Computed values

Formula; Case; Functional; Remark; Oxygen K-edge photoabsorption onset (defined by σ reaching 0.25 Mb) [eV]; Absorption-weighted mean photon energy ⟨E⟩ at the O K edge from 528 to 548 eV [eV]; Photon energy of the 1st of 3 absorption maxima at the oxygen K edge [eV]; O K-edge absorption peak energy (2nd of 3 peaks) [eV]; O K-edge XANES peak position (peak 3 of 3) [eV]
a-InGaZnO₄ (cooling rate 270 K/ps); O atom (neighbours Ga at 1.80 Å (which has 4 O), Ga at 1.94 Å (4 O), In at 2.11 Å (5 O)), defect-free, quenched sample 6, rearranged to a lower-energy structure, broadened by 1 eV, energy axis aligned to the experimental ZnO peak; r2SCAN with half a core hole; "such values missed their lab check; a learned potential made the glass"; 532.24; 539.17; 535.8; 539.3; 545.3